HSE06@PBE predicts that the (010) surface of ordered Hf0.5Zr0.5Se2 in #11 (5.9 Å slab) has an electron affinity of 3.8 eV.
PET-OMat-S (machine-learned potential) gives the (001) surface of B1 HfN (6.7 Å slab) a surface energy of 1.1 J/m².
PET-OMAD-S (machine-learned potential) predicts that the (100) surface of LiC in Immm (10.9 Å film) has a surface energy of 0.6 J/m².
DFT (LDA) gives the (11-20) surface of NaYAsBr in #160 (12.4 Å slab) a calculated smallest direct gap of 1.519 eV.
r²SCAN+rVV10 gives a sheet of PdNb2S6 in C2/m (2 layers) a work function of 5.8 eV.
PBE+D3(BJ) predicts that an atomically thin sheet of Sb2Te3 in #166 (2 layers thick) has an electron affinity of 4.3 eV.
DFT (r2SCAN) predicts that Mn9AgIr2N3 in #164 has a density of states within about 0.4 eV of the Fermi level of 0.558 states/eV per atom, a spin polarisation near the Fermi level of -8.35 % and a largest spin moment on one atom of 3.502 μB.
MACE-MPA-0 (machine-learned potential) predicts that SnPb3Te4 in #221 (remark: doubtful: the cell and its end members may not have kept one structure) has an energy of mixing from SnTe and PbTe in the Fm-3m structure of 3.461 meV/atom.